Q: What does PET-MAD-S 1.6 (machine-learned potential) give for CuRbGeF$_{6}$ (space group #149)?
A: The volume is 17 Å³/atom.

Task: estimate the r2SCAN+D3(BJ) result for InAl3AsSb3 (space group Amm2).
Answer: volume 29 Å³/atom

Task: estimate the r2SCAN+SOC result for Sn$_{2}$Nb$_{6}$As (space group #189) (in the Hf$_{6}$Sn$_{2}$As lattice).
Answer: density of states within about 0.2 eV of the Fermi level 0.820 states/eV per atom

Q: What does DFT (r2SCAN) give for In5Sn2 (space group C2/m)?
A: The lattice constant a is 10.93 Å, the lattice constant b is 4.792 Å, the lattice constant c is 7.181 Å, the density is 7.210 g/cm³, the mean distance to the nearest neighbour is 3.271 Å and the β of the conventional cell is 96.30 °.

Task: estimate the PET-MAD-S 1.6+D3(BJ) (machine-learned potential) result for Cd$_{2}$Mg$_{2}$CsAs$_{3}$ (space group #47).
Answer: elastic Debye temperature 232.6 K

Task: estimate the BEEF-vdW result for Zn$_{4}$Pd (space group #71) (in the PdCu$_{4}$ lattice).
Answer: density of states within about 0.2 eV of the Fermi level 0.288 states/eV per atom

Q: What does DFT (r2SCAN) give for Rh$_{2}$HfP$_{2}$ (space group #164)?
A: The formation energy is -1.1 eV/atom.

Task: estimate the DFT (r2SCAN) result for NiPd$_{2}$Si$_{4}$ (space group #12) (under uniaxial strain of -1.6% in the [100] direction).
Answer: lattice constant a 6.327 Å, lattice constant b 3.747 Å, lattice constant c 8.961 Å, density 6.184 g/cm³, mean distance to the nearest neighbour 2.390 Å and shortest distance from Si to its first shell of neighbours 2.322 Å